Calculated properties

## skutterudite iridium triphosphide
HSE06 with spin–orbit coupling results
undoped Seebeck coefficient with scattering by density of states (600 K): 613 μV/K
undoped Seebeck coefficient with scattering by density of states (900 K): 396 μV/K

## tetragonal zirconium trialuminide
DFT (r2SCAN) results
highest phonon energy: 46 meV

## yttrium borate (space group P-1)
DFT (r2SCAN) results
remark: without LO-TO splitting
highest zone-center phonon frequency: 1366 cm-1

## Ca2MgMnSe4 (space group P2/m)
DFT (r2SCAN) results
rms displacement along one axis at 298 K (Ca): 0.097 Å
rms displacement along one axis at 298 K (Mg): 0.111 Å
rms displacement along one axis at 298 K (Mn): 0.116 Å
rms displacement along one axis at 298 K (Se): 0.090 Å